{"compound": "a Si vacancy near the interface of SiO2 on 4H-SiC(11-20)", "system": "5.3 Å into the 4H-SiC from interface 1, at a site bonded to 4 C", "method": "DFT-HSE06", "remark": "one site in one model; the defect moves or rebonds away from this site; this method missed its lab check", "effective correlation energy U (charge +1) [eV]": 0.76, "effective correlation energy U (charge 0) [eV]": -0.07, "effective correlation energy U (charge -1) [eV]": 0.43}
{"compound": "interstitial O near the interface of amorphous SiO2 on amorphous InGaZnO4 (model 2)", "system": "6.3 Å into the amorphous InGaZnO4 from interface 2, bonded to 1 Ga + 1 In + 1 Zn at charge +2, bonded to 1 Ga + 1 In + 1 Zn at charge -2", "method": "TASK", "remark": "one site in one model; the defect moves or rebonds away from this site; the same calculation in HSE06 missed its lab check", "effective correlation energy U (charge +1) [eV]": 0.71}
{"compound": "Si vacancy near the interface of pseudomorphic Si on Si0.75Ge0.25(001)", "system": "7.6 Å into the Si0.75Ge0.25 from interface 1, at a site bonded to 1 Ge + 3 Si", "method": "HISS", "remark": "one site in one model; a broken-symmetry spin state; the same calculation in HSE06 missed its lab check", "effective correlation energy U (charge +1) [eV]": 0.14, "effective correlation energy U (charge 0) [eV]": 0.62, "effective correlation energy U (charge -1) [eV]": 0.61}
{"compound": "vacancy on the Ga site near the interface of Al2O3 and In0.5Ga0.5As (110)", "system": "5.0 Å into the In0.5Ga0.5As from interface 1, the upper (110) face of In0.5Ga0.5As against Al2O3, at a site bonded to 4 As", "method": "DFT-HSE06", "remark": "one site in one model; the defect moves or rebonds away from this site; not converged with the cell's size; this method missed its lab check", "effective correlation energy U (charge 0) [eV]": -0.05, "effective correlation energy U (charge -1) [eV]": -0.48}
{"compound": "O interstitial near the interface of SiO2 and Si0.75Ge0.25(001) strained to Si", "system": "1.9 Å into the amorphous SiO2 from interface 1, bonded to 1 Ge + 2 Si at charge +1, bonded to 2 Si at charge -2", "method": "TASK", "remark": "one site in one model; not converged with the cell's size; the same calculation in HSE06 missed its lab check", "effective correlation energy U (charge -1) [eV]": -0.83}
{"compound": "interstitial H near the interface of SiO2 with Al0.25Ga0.75N of either polarity", "system": "1.5 Å into the amorphous SiO2 from interface 1, the metal face, (0001), of Al0.25Ga0.75N against SiO2, bonded to 1 O at charge +1, bonded to 1 Ga at charge -1", "method": "TASK", "remark": "one site in one model; the H stays a proton, with its electrons on the stack's own atoms; the same calculation in HSE06 missed its lab check", "effective correlation energy U (charge 0) [eV]": -2.26}